Ba2AgSbO6 (space group No. 87), holes; r2SCAN + SOC (remark: The undoped crystal's own electrons and holes change the coefficient by 10 μV/K or more up to 10¹⁸ per cm³ at 600 K and up to 10²⁰ at 900 K, and the second set's often at heavier doping and lower temperature too. Those values, of which some even have their sign reversed, hang on the gap, and on giving electrons and holes the same relaxation time. r2SCAN usually makes a gap too narrow. HSE06 gives these bands a gap of 1.86 eV); S (900 K, doping 1e+18 cm⁻³) -158 μV/K; S (900 K, doping 1e+19 cm⁻³) 210 μV/K; S (900 K, doping 1e+20 cm⁻³) 482 μV/K; S (900 K, doping 1e+21 cm⁻³) 297 μV/K
half-Heusler HoNiBi, holes; r2SCAN + SOC (remark: The undoped crystal's own electrons and holes change the coefficient by 10 μV/K or more up to 10¹⁸ per cm³ at 300 K, up to 10¹⁹ at 600 K and up to 10²⁰ at 900 K, and the second set's often at heavier doping and lower temperature too. Those values, of which some even have their sign reversed, hang on the gap, and on giving electrons and holes the same relaxation time. In the DFT code and without spin-orbit coupling, HSE06 gives these bands a gap of 0.30 eV); largest ratio of power factor to scattering time at 300 K 5.8 ×10¹⁰ W/(m K² s); largest ratio of power factor to scattering time at 600 K 16 ×10¹⁰ W/(m K² s); largest ratio of power factor to scattering time at 900 K 30 ×10¹⁰ W/(m K² s)
BaNiTeO6 (space group No. 149), T = 300 K; r2SCAN+U; median phonon mean free path for heat conduction 27 nm; median group velocity of heat-carrying phonons 2.7 km s⁻¹; median τph (heat carriers) 12 ps
chalcopyrite CdGeP2; r²SCAN; square of the largest thickness-shear coupling factor k 0.3 %; maximum e31,f 0.13 C/m2; (e31,f²/ε)_max 0.1 GPa
defect chalcopyrite HgGa2Te4 (space group I-4); r2SCAN + SOC (remark: The undoped crystal's own electrons and holes change the coefficient by 10 μV/K or more up to 10¹⁸ per cm³ at 900 K, and the second set's often at heavier doping and lower temperature too. Those values hang on the gap, and on giving electrons and holes the same relaxation time. r2SCAN usually makes a gap too narrow. HSE06 gives these bands a gap of 1.25 eV); thermopower S (undoped, a direction, 600 K) -393 μV/K; thermopower S (undoped, a direction, 900 K) -312 μV/K; thermopower S (undoped, c direction, 600 K) -403 μV/K; thermopower S (undoped, c direction, 900 K) -258 μV/K
CaO2 (space group No. 71), T = 300 K; r²SCAN; frequency at 50% cumulative lattice thermal conductivity for 100 nm grains 159 cm^-1; frequency at 90% cumulative lattice thermal conductivity for 100 nm grains 282 cm^-1
NaAsS2 (space group No. 14), electrons; r2SCAN + SOC; S (900 K, doping 1e+18 cm⁻³) -638 μV/K; S (900 K, doping 1e+19 cm⁻³) -441 μV/K; S (900 K, doping 1e+20 cm⁻³) -248 μV/K; S (900 K, doping 1e+21 cm⁻³) -89 μV/K
La2Si2O7 (space group P1), at 600 K; r²SCAN; median phonon mean free path for heat conduction 5.5 nm; median group velocity of heat-carrying phonons 2.8 km s⁻¹; median τph (heat carriers) 1.9 ps